Compound	Symmetry	System	Theory	Result
Mg3VN2Se2	P2_1/c	-	r2SCAN+rVV10	theoretical band gap E_g 0.41 eV
Mn2Au2O5	P21/m	-	r2SCAN+U	ΔE_f -1.24 eV atom⁻¹
YPtTiTe5	Cmc21	-	r2SCAN+rVV10	mean atomic volume 27.2 Å³ per atom
Sc2NbO5	P2_1/c	-	DFT-r2SCAN	density 4.52 g/cm^3; E_compound − E_competing phases 77 meV per atom; cohesive energy per atom 6.99 eV atom⁻¹
Nb3Fe10Ga7	Immm	-	DFT-r2SCAN	density 8.26 g/cm^3; E_compound − E_competing phases 144 meV per atom; cohesive energy per atom 4.37 eV atom⁻¹; N(E_F) 0.44 per eV per atom
K3Cu2Cl9	C2/c	-	DFT-r2SCAN	density 2.65 g/cm^3; E_compound − E_competing phases 38 meV per atom; cohesive energy per atom 2.85 eV atom⁻¹
YMn2Co	R-3m	-	DFT-r2SCAN	mean atomic volume 17.0 Å³ per atom
ScZrTa3WC4	R3m	-	DFT-r2SCAN	mean atomic volume 13.1 Å³ per atom
TiRuO4	P2_1/c	-	DFT-r2SCAN	maximum on-site magnetic moment 0.98 μ_B; magnetization 0.00 T; E(lowest non-FM order) − E(FM) -163 meV per magnetic atom
Mg11V5O16	P4/mmm	-	r2SCAN+U	K_0 173 GPa
WCr2Be4B4	I4/mmm	no spin	DFT-r2SCAN	K_0 249 GPa
Ba4Mn6BiSbAs6	Immm	(001) slab	DFT-r2SCAN	surface energy γ 0.69 J/m2